First-principles data

| crystal | symmetry | method | electronic density of states near the Fermi level (within about 0.4 eV) [states/eV per atom] |
|---|---|---|---|
| Zr3Ir2RhAl3 | P31m | v2-sregTM | 0.577 |